We ran r2SCAN meta-GGA on Zr2Zn2In in Cmmm and found that its volume is 18.9 Å³/atom.

We ran r2SCAN+rVV10 on Ge1 K2 O1 S2 in C2/m and found that its volume is 24.7 Å³/atom.

We ran r2SCAN meta-GGA on ordered In0.5Ga0.5F2 in C2/c and found that its volume is 15.6 Å³/atom.

When Al2 Cu8 Ge1 in C2/m is calculated with r2SCAN meta-GGA, the volume is 12.3 Å³/atom.

We ran r2SCAN+U on O12 P3 Sn1 V2 in C2 and found that its volume is 13.1 Å³/atom.

We ran r2SCAN meta-GGA on InSb3(PO4)6 in Pc and found that its volume is 12.7 Å³/atom.

We ran r2SCAN meta-GGA on Ca1 Mg2 Pd2 Sn2 in R-3m and found that its volume is 21.7 Å³/atom.

When In1 La2 Mg1 N1 in P4/mmm is calculated with r2SCAN meta-GGA, the volume is 24.0 Å³/atom.

We ran r2SCAN meta-GGA on ZrCrB in P4/nmm and found that its volume is 12.8 Å³/atom.

We ran r2SCAN meta-GGA on Co2 Ir1 La8 in C2/m and found that its volume is 31.5 Å³/atom.

When La2Mg15Al2 in R-3m is calculated with r2SCAN meta-GGA, the volume is 23.8 Å³/atom.

When Ca1 Ga5 La4 in P4/mmm is calculated with r2SCAN meta-GGA, the volume is 26.4 Å³/atom.